{"formula": "trigonal YLaO₃", "sg": "P3m1, trigonal", "xc": "DFT-PBEsol", "isotropic shear modulus μ (Hill approximation) [GPa]": 40.01, "modulus of elasticity (Hill average) [GPa]": 109.1, "C11 [GPa]": 225.0, "C12 [GPa]": 144.8, "C13 [GPa]": 89.88}
{"formula": "Ag2ZnSnS4", "sg": "I-4", "xc": "SevenNet-0 (machine-learned potential)", "isotropic shear modulus μ (Hill approximation) [GPa]": 13.82, "modulus of elasticity (Hill average) [GPa]": 38.02, "energy per atom referenced to the Pmn21 structure [meV per atom]": -2.61, "Poisson's ratio (Hill)": 0.375, "longitudinal sound speed in the polycrystalline material [km s⁻¹]": 3.872, "speed of sound (shear waves, polycrystal) [km s⁻¹]": 1.730}
{"formula": "W2IrPt", "sg": "Pmm2", "xc": "PET-OMat-S (machine-learned potential)", "isotropic shear modulus μ (Hill approximation) [GPa]": 160.0, "modulus of elasticity (Hill average) [GPa]": 407.1, "Poisson's ratio (Hill)": 0.272, "longitudinal sound speed in the polycrystalline material [km s⁻¹]": 5.001, "speed of sound (shear waves, polycrystal) [km s⁻¹]": 2.800, "Debye temperature derived from elastic moduli [K]": 373.3}
{"formula": "rhombohedral Sr₂NF", "sg": "R3̄m, rhombohedral", "xc": "optB88-vdW", "isotropic shear modulus μ (Hill approximation) [GPa]": 40.55, "modulus of elasticity (Hill average) [GPa]": 100.2, "C11 [GPa]": 134.5, "C12 [GPa]": 35.21, "C13 [GPa]": 35.47}